With r²SCAN+rVV10, we obtain for MgS₃Te [P6₃, No. 173] an E_f of -0.59 eV atom⁻¹.
Calculations on BaO₇P₂Pd [Pnma, No. 62] with r²SCAN+rVV10 yield an E_f of -2.40 eV atom⁻¹.
With r²SCAN+U, we obtain for Ca₂FeO₆Os [P2₁, No. 4] an E_f of -2.30 eV atom⁻¹.
Calculations on Cs₃H₄I₄Rb₅Se₄ [R3m, No. 160] with r²SCAN+rVV10 yield an E_f of -1.19 eV atom⁻¹.
Calculations on As₃GaHgSi₅ [P1, No. 1] with r²SCAN+rVV10 yield an E_f of -0.06 eV atom⁻¹.
With HSE06+D3, we obtain for BrINa₄Pb₂Sb₂ [R3m, No. 160] an E_f of -0.74 eV atom⁻¹.
With r²SCAN, we obtain for N₄PY₃ [R3m, No. 160] an E_f of -1.56 eV atom⁻¹.
Calculations on TiRuAl2Si2 [F222] with r²SCAN yield an E_f of -0.46 eV atom⁻¹.